Simulation summary

r2SCAN+rVV10 run on HgCd3 in R-3m finished: density = 10.24 g/cm³, cohesive energy = 1.17 eV/atom, states at Fermi level = 0.331 per eV per atom
r2SCAN run on FeSc2Si2 in Immm finished: largest atomic moment = 1.94 μB, magnetisation = 0.00 T, size of the spin polarisation at Fermi level = 0.0 %, lead of parallel spins over the best other order = -73 meV per magnetic atom
r2SCAN+U run on Ti6MnTeO16 in Pmmm finished: volume = 10.7 Å³/atom
the free ion's multiplets run on Bi3CuSm5 in P6_3/mcm finished: free f ion's effective moment at 300 K = 1.6 μB
r2SCAN run on RuV2N in P6_3/mmc finished: density = 8.10 g/cm³, cohesive energy = 5.91 eV/atom, states at Fermi level = 0.57 per eV per atom
r2SCAN run on AlMgCaF7 in Imma finished: volume = 12.3 Å³/atom
r2SCAN+rVV10 run on SrEuS2 in R-3m finished: density = 4.82 g/cm³, energy above competing phases = 15 meV/atom, cohesive energy = 5.10 eV/atom, states at Fermi level = 0.27 per eV per atom
r2SCAN run on HfAuTl in F-43m finished: energy of formation = -0.23 eV/atom
r2SCAN+rVV10 run on tetragonal barium peroxide in I4/mmm finished: net moment = 0.00 μB/atom
r2SCAN run on CdLi in P6_3/mmc finished: volume = 19.4 Å³/atom
r2SCAN run on AgNaS in C2/m finished: calculated least direct gap = 2.36 eV
r2SCAN run on Mg2InO5B in Pm finished: net moment = 0.00 μB/atom
HSE06 run on HfNF in P4/nmm finished: calculated band gap = 0.20 eV
HSE06 run on PdGeF6 in R-3 finished: energy of formation = -2.13 eV/atom
HSE06 run on PtKRbC2 in P-3m1 finished: calculated band gap = 1.73 eV
r2SCAN run on NiZn3S4 in Pm-3m finished: net moment = 0.00 μB/atom